Calculated properties

1. LiTi₂C [No. 160]: DFT (LDA) computed band gap 0.00 eV
2. CaHe₂HfF₆ [No. 225]: DFT-PBEsol lowest optical phonon at the zone centre (negative if imaginary) 51.09 cm⁻¹, mean electronic relative permittivity 2.004, long-wavelength refractive index (mean over directions) 1.416, birefringence (extraordinary less ordinary index) 0.000
3. Ge₃C [No. 160], -2.25% uniaxial strain along [11-20]: DFT-r2SCAN lattice constant a 3.628 Å, lattice constant c 18.18 Å, density 5.614 g/cm³, mean distance to the nearest neighbour 2.113 Å, shortest distance from C to its first shell of neighbours 1.992 Å, longest distance from C to its first shell of neighbours 2.194 Å
4. Mg₂CdZnS₄ [No. 121]: DFT-r2SCAN mean electronic relative permittivity 4.542, long-wavelength refractive index (mean over directions) 2.131, birefringence (extraordinary less ordinary index) -0.032